DFT results

Within mBEEF, Rh2CdGa3 (space group Fmmm, #69) is found to have a near-Fermi-level density of states (DOS, window half-width ≈ 0.2 eV) of 0.389 states/eV per atom.

3R-TaS2 (-3% uniaxial strain along [0001]) was studied in optB88-vdW, where its near-Fermi-level density of states (DOS, window half-width ≈ 0.2 eV) equals 0.812 states/eV per atom, its mean Fermi velocity ⟨v_F⟩ equals 2.555 10⁵ m/s, its elastic strain energy equals 3.621 meV per atom and its applied uniaxial stress (σ > 0 for tension) equals -2.090 GPa.

LaRu2Si2N (space group I4/mmm) (+3% uniaxial strain along [110], other dimensions held) was studied in HSE12s, where its near-Fermi-level density of states (DOS, window half-width ≈ 0.2 eV) equals 0.130 states/eV per atom, its elastic strain energy equals 12.84 meV per atom and its applied uniaxial stress (σ > 0 for tension) equals 8.452 GPa.

SrNbNiAs2 (space group I-4m2, #119) was studied in PBEsol, where its near-Fermi-level density of states (DOS, window half-width ≈ 0.2 eV) equals 0.830 states/eV per atom, its Voigt–Reuss–Hill shear modulus equals 26.88 GPa, its Young's modulus E in the Hill approximation equals 72.22 GPa, its elastic constant C11 equals 118.4 GPa, its elastic constant C12 equals 79.31 GPa and its elastic constant C13 equals 55.43 GPa.

CaVO2 (space group R-3m) was studied in PBEsol+SOC (remark: not the ground state), where its near-Fermi-level density of states (DOS, window half-width ≈ 0.2 eV) equals 0.707 states/eV per atom, its maximum local spin moment equals 2.376 μB and its max. abs. orbital moment on a single atom equals 0.047 μB.

Ba2As (space group Fm-3m) was studied in PBEsol, where its near-Fermi-level density of states (DOS, window half-width ≈ 0.2 eV) equals 0.818 states/eV per atom, its mean Fermi velocity ⟨v_F⟩ equals 3.438 10⁵ m/s, its Voigt–Reuss–Hill shear modulus equals 9.98 GPa, its Young's modulus E in the Hill approximation equals 26.90 GPa, its elastic constant C11 equals 55.28 GPa and its elastic constant C12 equals 16.62 GPa.

Within SOGGA, Au3Al (space group Imm2, #44) is found to have a near-Fermi-level density of states (DOS, window half-width ≈ 0.2 eV) of 0.285 states/eV per atom and a mean Fermi velocity ⟨v_F⟩ of 9.884 10⁵ m/s.

Eu2PdPtGe6 (space group Amm2, #38) was studied in PBEsol, where its near-Fermi-level density of states (DOS, window half-width ≈ 0.2 eV) equals 0.672 states/eV per atom, its degree of spin polarisation around E_F equals 49.30 %, its Voigt–Reuss–Hill shear modulus equals 33.40 GPa, its Young's modulus E in the Hill approximation equals 89.50 GPa, its maximum local spin moment equals 6.759 μB and its VRH Poisson's ratio equals 0.340.